r2SCAN gives Ga4AsP3 (space group P-43m) a mean α_L (1000 K) of 6.6 ×10⁻⁶ K⁻¹ and a mean α_L (1300 K) of 6.7 ×10⁻⁶ K⁻¹.
r2SCAN gives InNbTeO5(TeO3) (space group Pca2_1) (600 K) an a-axis lattice thermal conductivity of a single 100 nm grain of 1.3 W/m·K, a grain-interior phonon thermal conductivity parallel to b at 100 nm grain size of 0.75 W/m·K and a lattice thermal conductivity along the c axis within a single 100 nm grain of 1.6 W/m·K.
HSE06 + SOC gives HfTiS4 (space group P2/m) an undoped Seebeck coefficient α at 600 K (scattering rate ∝ DOS) of 249 μV K⁻¹ and an undoped Seebeck coefficient α at 900 K (scattering rate ∝ DOS) of 276 μV K⁻¹.
r2SCAN gives alpha-germanium(II) sulfide a fixed-lattice el-ph contribution to dE_g/dT at 300 K of -0.27 meV/K, an electron-phonon zero-point renormalization of the band gap (fixed lattice) of -75 meV and an electron-phonon renormalization of the band gap at 300 K (fixed lattice) of -125 meV.
r2SCAN+rVV10 and HSE06 predicts that Cs2CuCl4 (caesium tetrachlorocuprate) (space group Pnma) has a ν of the strongest IR band of 302 cm-1, a highest infrared intensity among the vibrational modes of 198 km/mol, a total intensity of the IR-active modes of 637 km/mol and a frequency of the highest polar LO mode of 328 cm-1.
r2SCAN+rVV10 predicts that WMoSeS3 (space group P3m1) (at 300 K) has a median v_g (heat carriers, highest-κ direction) of 2.6 km/s and a κ-weighted median phonon lifetime for transport along the most conductive direction of 55 ps.
r2SCAN gives Ba5Pt2O9 (space group P321) (at 600 K) an a-axis lattice thermal conductivity of a single 100 nm grain of 0.86 W/m·K, a grain-interior phonon thermal conductivity parallel to b at 100 nm grain size of 0.86 W/m·K and a lattice thermal conductivity along the c axis within a single 100 nm grain of 1.3 W/m·K.
r2SCAN predicts that CuGa5S8 (space group P-42m) has an enthalpy of formation of -0.8 eV atom⁻¹.